First-principles data

r²SCAN run on AcAlWO₆ in P-31c finished: conduction-band effective mass = 1.50 m_0
r2SCAN+rVV10 run on C12H14CaN2O8 in C2/m finished: conduction-band effective mass = 15.00 m_0
r²SCAN run on KMnTiS₃ in P-1 finished: conduction-band effective mass = 1.30 m_0
r²SCAN run on Ca₃Ce₂NpN₆ in C2/m finished: conduction-band effective mass = 10.00 m_0